Simulation summary

## CeB6 in Pm-3m, no. 221
DFT-r2SCAN results
enthalpy of formation: -0.6 eV/atom
measured: formation enthalpy -81 kcal/mol (298 K)

## Na2PuF6 in Immm
DFT-r2SCAN results
enthalpy of formation: -3.5 eV/atom

## Sn2Mn2Ca in I4/mmm, no. 139
DFT-r2SCAN results
enthalpy of formation: -0.3 eV/atom

## Li2N3Cl in Pmn21, no. 31
DFT-PBE results
enthalpy of formation: -0.7 eV/atom

## AlLi3P2 in Cmce, no. 64
r2SCANh results
enthalpy of formation: -0.9 eV/atom

## Bi4O5Se in C2/m, no. 12
r2SCAN+rVV10 results
enthalpy of formation: -1.2 eV/atom

## BeHF in P-1, no. 2
DFT-r2SCAN results
enthalpy of formation: -1.8 eV/atom

## PdHgRb2Cl6 in I4/m, no. 87
r2SCAN+rVV10 results
enthalpy of formation: -1.4 eV/atom

## ZnRu2B2 in Cmmm, no. 65
DFT-r2SCAN results
enthalpy of formation: -0.2 eV/atom

## Ga6PdLa in P4/mmm, no. 123
DFT-r2SCAN results
enthalpy of formation: -0.6 eV/atom

## Ag2TeO3 in P-3, no. 147
DFT-PBE results
enthalpy of formation: -0.5 eV/atom

## α-Co2SiO4
r2SCAN+U results
enthalpy of formation: -2.1 eV/atom
measured: formation enthalpy -1412 kJ/mol, or -2.0906 eV/atom (olivine, 298.15 K)

## Nb2RbCsO6 in Amm2, no. 38
r2SCAN+rVV10 results
enthalpy of formation: -2.7 eV/atom

## BiNaS2 in R-3m, no. 166
r2SCAN+rVV10 results
enthalpy of formation: -0.9 eV/atom

## CrAuO2 in R-3m, no. 166
DFT-PBEsol results
enthalpy of formation: -1.3 eV/atom

## AlPdLiF6 in P-31c, no. 163
DFT-r2SCAN results
enthalpy of formation: -2.9 eV/atom

## CaScBC2 in I4mm, no spin
DFT-r2SCAN results
enthalpy of formation: -0.4 eV/atom

## Zn8Co2Y9 in Cmmm, no. 65
DFT-r2SCAN results
enthalpy of formation: -0.3 eV/atom

## Cs4Ba3Mg10P10 in I4/mmm
DFT-r2SCAN results
enthalpy of formation: -0.9 eV/atom

## Au4Zr in I4/m, no. 87
DFT-PBE results
enthalpy of formation: -0.4 eV/atom

## BiBO3 in Ama2
r2SCAN+rVV10 results
enthalpy of formation: -2.0 eV/atom

## LaHBr2 in P63/mmc
DFT-PBE results
enthalpy of formation: -1.6 eV/atom

## Zr2LuN2 in Immm, no. 71
DFT-r2SCAN results
enthalpy of formation: -1.6 eV/atom

## TaInCa2O6 in I4/m, no. 87
DFT-r2SCAN results
enthalpy of formation: -2.9 eV/atom

## Ni3Nb2Si in P63/mmc, no. 194
DFT-r2SCAN results
enthalpy of formation: -0.5 eV/atom

## SnFe3C in Pm-3m, no. 221
DFT-PBE results
enthalpy of formation: 0.1 eV/atom

## Li3ZnH5 in I4/mcm
DFT-r2SCAN results
enthalpy of formation: -0.2 eV/atom

## BiF3 in R-3, no. 148
DFT-PBE results
enthalpy of formation: -2.3 eV/atom
measured: BiF3 (phase not stated): formation enthalpy -909.2 kJ/mol (298.15 K)

## Ni2FeMn in P4/mmm, no. 123
DFT-r2SCAN results
enthalpy of formation: -0.1 eV/atom

## Sn4LiCs3 in P-1, no. 2
DFT-r2SCAN results
enthalpy of formation: -0.4 eV/atom

## FeMnLaSi2 in I-4m2, no. 119
DFT-r2SCAN results
enthalpy of formation: -0.5 eV/atom

## MnKHO in Cc, no. 9
r2SCAN+rVV10 results
enthalpy of formation: -1.1 eV/atom